Computed values

- In2BeTe4 (I-42m, no. 121): r2SCAN+rVV10 net moment 0.00 μB per atom
- LiCl (P63mc): r2SCAN+rVV10 net moment 0.00 μB per atom
- In2Cd2Mg4Te (I4/mmm, no. 139): r²SCAN net moment 0.00 μB per atom
- TiK2O3 (Cmcm, no. 63): HSE06 net moment 0.00 μB per atom
- Pd3NaO4 (Pm-3n, no. 223): r²SCAN net moment 0.00 μB per atom
- LaCN2F (Cmcm, no. 63): r²SCAN net moment 0.00 μB per atom
- Co2YB2C (I4/mmm, no. 139): PBEsol net moment 0.00 μB per atom
- PdGeS3 (C2/m, no. 12): rev-vdW-DF2 net moment 0.00 μB per atom